r2SCAN molecular dynamics predicts that a recoiling O atom in InGaZnO4 (layered, Ga/Zn-ordered structure, axes b < a < c, bonded to 3 In and 1 Zn, 182-atom cell at 0 K, kicked along [-0.12 -1 0.98], 48° from pointing at a bonded neighbour, on a line that passes 0.6 Å from the Ga atom 4.5 Å ahead, one trajectory after a recoil of 15.7 eV) (remark: may be off, as a trajectory didn't conserve energy well) has a recoil atom kinetic energy after 314.39 fs of 0.16 eV and a recoil atom kinetic energy after 468.13 fs of 0.13 eV.
RPBE on rescaled r2SCAN geometries predicts that Ar trapped at a vacancy of Ta in TaN (P-6m2) (remark: not checked against measurements; the small cell strains the interstitial, raising its energy; a lower, broken-up form of the interstitial isn't counted) has a log10 of the vacancy concentration per host atom required to trap 50% of the Ar at 100 °C of -131.4, a log10 of the vacancy concentration per host atom required to trap 50% of the Ar at 400 °C of -72.8 and a log10 of the vacancy concentration per host atom required to trap 50% of the Ar at 800 °C of -45.6.
r2SCAN+rVV10 predicts that one Kr atom in Ta2O5 in non-crystalline form (at one cell's bottleneck, in a ring of 6 Ta and 6 O atoms, centred 1.27 Å from the nearest atom of the undisturbed glass, closest contact Kr to O 2.65 Å) (remark: a learned potential made the glass; bonds of the glass change) has a hopping distance for the barrier crossing of 4.6 Å, a largest net host-atom displacement for the hop across the barrier of 1.3 Å, a single-hop migration barrier from the shallower site (coarser settings) of 0.02 eV and an ETS − E(deeper site) for that single hop at coarser settings of 3.05 eV.
DFT-PBEsol gives Sn5 cluster adsorbed on clean RuO2(110) (prior to any reaction with the substrate) (remark: the same calculation in r2SCAN+rVV10 missed its lab check; the slab's magnetism may be an artefact) an energy difference between heaped or upright and flat-lying structures (former minus latter) of 1.36 eV.
TASK predicts that interstitial N near the Si(001)/Si4O5N2 interface (Δz = 1.5 Å into Si from interface 2, 3 Si bonded in the +1 state, 2 Si in the -1 state) (remark: one site in one model; includes a wider rearrangement of the stack; its rebonding leaves an atom further out short of a bond; the defect moves or rebonds away from this site; the same calculation in HSE06 missed its lab check) has a U_eff (q = 0) of 0.08 eV.
DFT-r2SCAN gives Zr segregated at the Σ7 (321)[-111] symmetric tilt grain boundary in fcc Cu (solute swapped for a Cu atom 1.8 Å from the plane of the boundary, one per 0.96 nm² of boundary area) (remark: this method missed its lab check) an impurity segregation energy with respect to the substitutional position in bulk Cu (negative = attractive) of -0.76 eV.
DFT-HSE06 predicts that Mg on In's site next to Mo on In's site in bixbyite In2O3 (Ia-3) (in its lowest form at each charge) (remark: the supercell may bias an open shell's anisotropy; not checked against measurements) has a min. slope of formation energy vs. (001) biaxial tensile strain across orientational variants of the defect, q = +1, EF = VBM of 60 meV/%, a maximum dE_f/dε over defect orientations for biaxial tensile strain in the (001) plane, q = +1, EF at the VBM of 103 meV/%, a lowest slope of formation energy vs. tensile strain among defect orientations, uniaxial stress along [110], charge +1, Fermi level at the valence band maximum of 8 meV/% and an upper limit over orientations of the formation energy vs. tensile strain slope, uniaxial stress along [110], charge +1, Fermi energy at the valence band edge of 38 meV/%.
DFT-r2SCAN predicts that a Ca substitutional on Al complexed with an Al-site vacancy in AlN (total magnetic moment 2 μB for q = +2 and 1 μB for q = +1) (remark: the same atoms are lower as another defect) has a mass-weighted displacement ΔQ between charge states +2 and +1 of 1.22 amu^½ Å and a largest single-atom relaxation between charge states +2 and +1 of 0.13 Å.
DFT-r2SCAN predicts that an O atom (bonded to 2 In and 1 Ga; 2.65 Å from the defect) at an O vacancy (charge +2; the missing O was bonded to 4 In; nearest metals In at 2.1 Å, In at 2.2 Å, In at 2.5 Å, In at 2.6 Å and Zn at 3.4 Å) in amorphous In-Ga-Zn oxide (In:Ga:Zn = 10:1:1) (remark: not checked against measurements; a learned potential made the glass; without the cell's charged background, about 0.2 eV higher per unit of positive charge; with the core hole its sign may differ) has an initial-state O 1s core-level shift (CLS) from the mean O binding energy in the defect-free film of 0.42 eV and an O 1s BE shift (initial state only, same atom, defective minus pristine) of 0.34 eV.
HSE06-D3(BJ)//r2SCAN+rVV10 predicts that the etch step (*N)(*O)2Si(NH2) + HCl(g) → (*N)(*O)2SiCl + NH3(g) (HCl replacing NH2) on NH2/OH/NH-terminated a-Si2N2O (1.7, 3.4 and 3.4 groups/nm², respectively) (Si center, neighbors before reaction O (1.63 Å), O (1.64 Å), N (1.71 Å) and N (1.72 Å), scission of the 1.71 Å bond, 1.18 nm² cell) (remark: r2SCAN+rVV10 missed its lab check on barriers; a higher saddle may lie on the way; its edge-sharing tetrahedra may be unusually reactive; one patch of a glass that a learned potential made; one site of one small amorphous model; the saddle covers only a later part of the step; the surface is metastable, as it has a lower form) has a ΔE‡ measured from the separated reactants of -0.11 eV.
PBEsol on r2SCAN geometries predicts that Zn-for-Ni substitution in amorphous Ni55W45 (arithmetic mean over sites) (remark: the same calculation in r2SCAN missed its lab check; a learned potential made the glass; some hops end in hardly any well; only 1 site gave a value; sites were chosen for an easy hop of the host's atom) has a difference in vacancy-mediated diffusion activation energy from Ni self-diffusion, taken as barrier difference less vacancy binding energy of 0.15 eV.
TASK gives interstitial O atom in the vicinity of the a-Al2O3/a-SiO2 interface (on the a-Al2O3 side, 5.5 Å from interface 2, bonds: 1 O at charge +2, 2 Al at charge -2) (remark: one site in one model; shallow levels aren't counted; includes a wider rearrangement of the stack; the defect moves or rebonds away from this site; its depth differs with its charge) a q(EF = E_VBM), a-Al2O3 of 1 e and a stable charge q with the Fermi energy at the amorphous Al2O3 conduction-band edge of -2 e.
r2SCAN on HSE06 geometries predicts that C on Al's site next to Y on Al's site in alpha-Al2O3 (R-3c) (charge +2, spin 1/2, about C1 symmetry, nucleus: Y with 6 O at 2.02 to 2.38 Å, part of the defect, 4.23 Å from the atom with the most spin) (remark: the isotropic part lacks core polarization) has an isotropic hyperfine constant a of yttrium-89 of -7.00 MHz and an anisotropic ⁸⁹Y hyperfine parameter b (A∥ = a + 2b) of -1.76 MHz.
HSE06 (partly with r2SCAN force constants) + T-matrix and Boltzmann transport gives Cu at an interstitial site in baddeleyite-type HfO2 (q = +1, defect density 1×10²⁰ cm⁻³, without phonon-carrier scattering, orientational average) (remark: the same calculation in r2SCAN missed its lab check on dopants that give free carriers; the defect's scattering is probably a little low; the host's anharmonic force constants fit less well than usual; rough, as an atom is too loosely held to be harmonic) a lattice thermal conductivity κL at 300 K with the defect modeled as a massless force-constant perturbation of 11.2 W m⁻¹ K⁻¹.
HSE06 on r2SCAN geometries gives an O atom (bonded to 3 In and 1 Zn; 2.62 Å from the defect) at interstitial H (charge +1; as a hydroxyl; nearest metals Zn at 2.4 Å, Zn at 2.4 Å, In at 2.6 Å, Ga at 2.7 Å and In at 2.9 Å) in amorphous In-Ga-Zn oxide (In:Ga:Zn = 5:1:6) (remark: such values missed their lab check; a learned potential made the glass) a ¹⁷O quadrupole coupling constant (C_Q) of 2.17 MHz.
DFT-r2SCAN predicts that a Zn atom (neighbours O at 1.89, 1.93 and 1.98 Å; H at 1.74 Å; nearest metal Ga at 2.93 Å; 1.74 Å from the defect) at an O vacancy holding one H (charge 0; as H on metal; the missing O was bonded to 2 Ga and 1 Zn; nearest metals Ga at 1.8 Å, Zn at 2.0 Å, Ga at 2.2 Å, Ga at 2.6 Å and Ga at 2.8 Å) in amorphous ternary oxide containing gallium and zinc in a mole ratio of 5 to 1 (remark: not checked against measurements; a learned potential made the glass; it may ionize in a larger cell; the isotropic part lacks core polarization; this form is never the stable one in HSE06) has an a_iso(⁶⁷Zn) of 47.5 MHz, a principal ⁶⁷Zn hyperfine coupling constant of smallest magnitude of 43.6 MHz, an intermediate-magnitude principal component of the zinc-67 hyperfine interaction of 44.0 MHz and a ⁶⁷Zn hyperfine principal value (largest in magnitude) of 54.8 MHz.